amorphous InGaZnO4 with 6.9 OH per nm², reaction OH* + aniline → NHPh* + H2O, 1.16 nm² cell by r²SCAN+rVV10 (remark: one patch of a glass that a learned potential made; other bonds change too; the slab has a lower form) -> newly formed Ga-N bond length in the product 1.86 Å